Relaxed structures from a DFT study of C on Sb's site at the intrinsic stacking fault on (111) in AlSb (F-43m)

They can include metastable forms, forms that only their symmetry keeps from distorting, and reference structures, such as a clean host or a free molecule. Many lattices were held, and may come from another functional. Learned potentials proposed many of the starting structures, and made any amorphous part.

A periodic cell with the fault and a point defect at one site (96 Al, 1 C and 95 Sb atoms, charge -1), relaxed in r2SCAN:
192
Lattice="13.1117 -7.5701 0 0 15.1401 0 0 0 28.5801" pbc="T T T"
Sb 0.073 0.043 2.492
Sb 4.297 0.043 2.492
Sb 2.185 3.701 2.491
Sb 6.542 -3.777 2.635
Sb 10.938 -3.791 2.634
Sb 8.727 0.009 2.635
Sb 6.544 3.779 2.634
Sb 10.941 3.793 2.635
Sb -0.001 7.554 2.635
Sb 4.371 7.554 2.635
Sb 8.755 7.579 2.635
Sb 2.185 11.369 2.634
Al 6.489 -1.222 3.442
Al 2.185 6.231 3.442
Al 10.994 6.348 3.442
Al 8.743 -5.032 3.519
Al 10.915 -1.269 3.519
Al 2.186 -1.23 3.516
Al 0.027 2.508 3.515
Al 4.344 2.509 3.515
Al 8.74 2.538 3.519
Al 6.567 6.301 3.519
Al 0.013 10.088 3.519
Al 4.358 10.088 3.519
Sb 6.528 -1.245 6.149
Sb 2.185 6.277 6.149
Sb 10.955 6.325 6.149
Sb 8.738 -5.041 6.204
Sb 2.186 -1.257 6.201
Sb 10.921 -1.26 6.204
Sb 0.004 2.523 6.201
Sb 4.368 2.523 6.201
Sb 8.745 2.529 6.204
Sb 6.562 6.31 6.204
Sb 0.003 10.089 6.204
Sb 4.369 10.089 6.204
Al 10.93 -6.306 7.09
Al 4.369 -2.52 7.09
Al 8.717 -2.508 7.074
Al 2.186 1.263 7.105
Al 6.553 1.264 7.09
Al 10.927 1.263 7.101
Al 0.001 5.045 7.09
Al 4.37 5.045 7.09
Al 8.766 5.062 7.074
Al 2.186 8.805 7.073
Al 6.556 8.833 7.101
Al 0.003 12.62 7.09
Sb 10.926 -6.309 9.776
Sb 4.373 -2.522 9.776
Sb 8.732 -2.517 9.765
Sb 2.186 1.263 9.786
Sb 6.557 1.261 9.776
Sb 10.927 1.263 9.786
Sb 0.001 5.049 9.776
Sb 4.37 5.049 9.776
Sb 8.751 5.053 9.764
Sb 2.186 8.821 9.764
Sb 6.556 8.833 9.786
Sb -0.001 12.618 9.776
Al 6.556 -3.782 10.688
Al 10.922 -3.781 10.671
Al 0 0 10.686
Al 4.372 0.001 10.686
Al 8.74 0 10.688
Al 2.186 3.787 10.686
Al 6.562 3.789 10.671
Al 10.927 3.788 10.688
Al 0.002 7.57 10.688
Al 4.37 7.57 10.688
Al 8.743 7.57 10.688
Al 2.186 11.35 10.671
Sb 6.558 -3.782 13.383
Sb 10.926 -3.784 13.369
Sb -0.001 0 13.38
Sb 4.372 0 13.38
Sb 8.74 -0.003 13.383
Sb 2.186 3.787 13.38
Sb 6.556 3.786 13.369
Sb 10.924 3.788 13.383
Sb 0.004 7.571 13.383
Sb 4.367 7.571 13.383
Sb 8.743 7.567 13.383
Sb 2.186 11.355 13.369
Al 10.927 -6.306 14.29
Al 8.748 -2.527 14.298
Al 13.11 -2.525 14.29
Al 2.185 1.262 14.286
Al 6.555 1.265 14.29
Al 10.926 1.262 14.286
Al 4.372 5.045 14.29
Al 8.735 5.043 14.297
Al 2.185 8.839 14.297
Al 6.556 8.832 14.286
Al 0.002 12.617 14.29
Al 4.368 12.617 14.29
Sb 10.929 -6.309 16.983
Sb 4.37 -2.521 16.983
Sb 8.757 -2.532 16.992
Sb 2.186 1.262 16.976
Sb 6.554 1.261 16.983
Sb 10.927 1.262 16.976
Sb 0.002 5.045 16.983
Sb 4.369 5.045 16.983
Sb 8.726 5.038 16.992
Sb 2.186 8.85 16.992
Sb 6.556 8.832 16.976
Sb 0.001 12.62 16.983
Al 6.559 -3.784 17.88
Al 10.944 -3.795 17.916
Al 0.005 0.003 17.89
Al 4.367 0.003 17.889
Al 8.743 -0.002 17.88
Al 2.186 3.781 17.89
Al 6.539 3.775 17.916
Al 10.924 3.786 17.88
Al 0.002 7.572 17.88
Al 4.369 7.572 17.88
Al 8.741 7.568 17.88
Al 2.186 11.375 17.916
Sb 6.561 -3.785 20.554
Sb 10.964 -3.807 20.604
Sb 0.005 0.003 20.569
Sb 4.365 0.003 20.569
Sb 8.743 -0.005 20.554
Sb 2.185 3.779 20.569
Sb 6.518 3.763 20.604
Sb 10.922 3.785 20.554
Sb 0.003 7.574 20.554
Sb 4.368 7.574 20.554
Sb 8.739 7.565 20.554
Sb 2.185 11.399 20.604
Al 8.747 -5.049 21.455
Al 6.554 -1.261 21.456
Al 10.932 -1.265 21.455
Al 2.185 -1.208 21.544
Al 0.046 2.496 21.545
Al 4.324 2.496 21.545
Al 8.736 2.52 21.455
Al 2.185 6.306 21.456
Al 6.551 6.305 21.455
Al 10.928 6.309 21.457
Al 0.001 10.099 21.455
Al 4.37 10.099 21.455
Sb 8.746 -5.048 24.127
Sb 6.538 -1.252 24.126
Sb 10.93 -1.266 24.127
Sb 8.736 2.521 24.127
Sb 2.185 6.288 24.127
Sb 6.552 6.305 24.127
Sb 10.943 6.318 24.127
Sb 0.001 10.099 24.127
Sb 4.369 10.098 24.127
Sb 2.185 -1.144 24.243
Sb 0.102 2.464 24.243
Sb 4.268 2.464 24.243
Al 10.95 -6.287 25.023
Al 13.105 -2.554 25.023
Al 8.728 -2.516 25
Al 6.532 1.283 25.023
Al 10.926 1.262 25.014
Al 4.377 5.016 25.023
Al 8.754 5.054 25
Al 2.185 8.816 25
Al 6.556 8.832 25.014
Al 0.03 12.626 25.023
Al 4.34 12.626 25.023
Al 2.185 1.262 25.624
Sb 11.092 -6.324 27.686
Sb 8.729 -2.516 27.674
Sb 4.301 -2.373 27.686
Sb 6.39 1.247 27.686
C 2.185 1.261 27.666
Sb 10.926 1.262 27.688
Sb 0.095 4.911 27.686
Sb 4.275 4.911 27.686
Sb 8.754 5.054 27.674
Sb 2.185 8.817 27.674
Sb 6.556 8.832 27.688
Sb 0.069 12.767 27.686
Al 0.513 0.295 28.345
Al 3.858 0.296 28.345
Al 2.185 3.193 28.345
Al 10.937 -3.791 28.525
Al 6.49 -3.725 28.538
Al 8.656 0.027 28.538
Al 6.545 3.779 28.525
Al 10.993 3.845 28.538
Al 0.019 7.483 28.538
Al 4.352 7.483 28.538
Al 8.827 7.598 28.538
Al 2.185 11.367 28.525
